Simulation summary

With r2SCAN meta-GGA, we obtain for Mo2Ga4Al3 (C2/m) an elastic constant C11 of 254 GPa, an elastic constant C12 of 79.4 GPa, an elastic constant C13 of 87.3 GPa, an elastic constant C22 of 218 GPa, an elastic constant C23 of 132 GPa and an elastic constant C33 of 212 GPa. Calculations on skutterudite Sn3Ir2Te3 (R-3) with r2SCAN+rVV10 yield a Te 5s electron count per atom (filled states) of 1.8, a Te 5s-band center vs. VBM (occupied states) of -11.92 eV, a Te 5p electron count per atom (filled states) of 4.2 and a Te 5p-band center vs. VBM (occupied states) of -3.57 eV. Calculations on C12H24Cl4CuN6O8S2 (P-1) with r2SCAN+rVV10 yield an electron m* at 9° relative to [110] of 4.0 m_e and an electron m* at 9° relative to [1−10] of 28 m_e. Calculations on MgRh3C (Pm-3m) with r2SCAN meta-GGA yield a volume per atom of 13.1 Å3/atom. Calculations on Tl3NpBr7 (Cm) with r2SCAN+rVV10 shifted to the HSE06 gap yield a calculated absorption onset relative to the band gap of 0.09 eV, a lowest photon energy with direct absorption coefficient α_dir ≥ 10 μm⁻¹ of 3.17 eV, a direct absorption coefficient at 589 nm of 2.6 per μm and an ideal solar cell efficiency for a 0.5 μm thick absorber with direct absorption only of 20.8 %. With r2SCAN+SOC, we obtain for Au2MnAl (Fm-3m) an orbital moment of Au for a-axis magnetisation of 0.017 μ_B and an orbital moment of Mn for a-axis magnetisation of -0.012 μ_B. With r2SCAN+rVV10, we obtain for CrTa2Te2Se4 (Pc) a magnitude of the spin contribution to the chromium magnetic moment in the presence of SOC of 2.83 μ_B and a magnitude of the spin contribution to the tantalum magnetic moment in the presence of SOC of 0.37 μ_B. Calculations on FrCu2BrCl2 (P21/m) with r2SCAN+rVV10 shifted to the HSE06 gap yield a refractive index n (λ → ∞) of 1.88, a clamped-ion dielectric permittivity ε(∞) of 3.52, a refractive index n (λ = 589 nm) of 1.92, a birefringence in the long-wavelength limit of 0.049, a birefringence value (Δn) at λ = 589 nm of 0.053 and a V-number of 29.